Task: estimate the r²SCAN+rVV10 result for CaMgGaN (Pmmn).
Answer: formation energy from the elements -0.7 eV per atom

Task: estimate the r2SCAN result for ScRhZnSn (F-43m).
Answer: cell volume per atom 17 Å^3/atom

Task: estimate the r2SCAN result for HfCuSi (Pnma).
Answer: net magnetic moment μ 0.0 μB per atom

Task: estimate the r2SCAN result for Ba2SbO4 (C2/m).
Answer: net magnetic moment μ 0.0 μB per atom

Task: estimate the PBEsol result for SrMgSi3 (I4mm).
Answer: net magnetic moment μ 0.0 μB per atom

Task: estimate the r²SCAN+rVV10 with independent particles and HSE06's gap, at long wavelengths result for K2NiF4-type Ba2ZrS4.
Answer: static birefringence Δn (IPA) 0.030 and independent-particle refractive index in the long-wavelength limit 2.52

Task: estimate the r2SCAN result for Rb2Sn2O3 (R-3m).
Answer: lowest direct bandgap of the r²SCAN bands used as model input 1.29 eV

Q: What does r2SCAN give for YPTe (Pnma)?
A: The cell volume per atom is 25 Å^3/atom.

Q: What does r2SCAN give for Sn2P2S6 (Pc)?
A: The calculated min. direct gap is 2.45 eV.

Task: estimate the r²SCAN+rVV10 result for Ba2AcSbO6 (R-3).
Answer: calculated density 7.20 g/cm^3, energy above the lowest-energy combination of other phases -69 meV atom⁻¹ and cohesive energy per atom 5.70 eV per atom

Task: estimate the r2SCAN result for NaCuS4 (P2/m).
Answer: lowest principal plasma energy 3.32 eV, integrated solar absorptance A_sol of an optically flat surface 49 %, plasmonic quality factor −ε1/ε2 at 633 nm 0.17, R(633 nm) 35 %, daylight transmittance at a film thickness of 10 nm 88 % and reflectance contrast between polarisations at 633 nm 71 points

Task: estimate the r²SCAN+rVV10, from the Fermi surface result for Sc4Ru3Cl2 (I4/mmm).
Answer: ⟨ωp⟩ 3.05 eV